{"compound": "NaFeF3", "space_group": "Cmcm", "method": "r2SCAN+U", "upper limit of the phonon spectrum [cm-1]": 515, "zone-center wavenumber νLO of the highest longitudinal mode [cm-1]": 515, "centroid of the phonon DOS [cm-1]": 238, "Debye temp. (from avg. phonon frequency) [K]": 456, "maximum phonon gap [cm-1]": 0, "zero-point energy correction [meV per atom]": 44.2}
{"compound": "Cs3Sb2Br9", "space_group": "P-3m1", "method": "r2SCAN+rVV10", "upper limit of the phonon spectrum [cm-1]": 211, "centroid of the phonon DOS [cm-1]": 79, "Debye temp. (from avg. phonon frequency) [K]": 151, "maximum phonon gap [cm-1]": 15, "zero-point energy correction [meV per atom]": 14.7, "isochoric specific heat capacity (298 K) [J/(g K)]": 0.252}
{"compound": "Zr2RuPtBi2", "space_group": "I-42d", "method": "r2SCAN meta-GGA", "upper limit of the phonon spectrum [cm-1]": 237, "zone-center wavenumber νLO of the highest longitudinal mode [cm-1]": 230, "centroid of the phonon DOS [cm-1]": 141, "Debye temp. (from avg. phonon frequency) [K]": 270, "maximum phonon gap [cm-1]": 9, "zero-point energy correction [meV per atom]": 26.2}
{"compound": "CaMg14NiO16", "space_group": "Pmmm", "method": "r2SCAN+U", "upper limit of the phonon spectrum [cm-1]": 727, "zone-center wavenumber νLO of the highest longitudinal mode [cm-1]": 719, "centroid of the phonon DOS [cm-1]": 383, "Debye temp. (from avg. phonon frequency) [K]": 734, "maximum phonon gap [cm-1]": 10, "zero-point energy correction [meV per atom]": 71.2}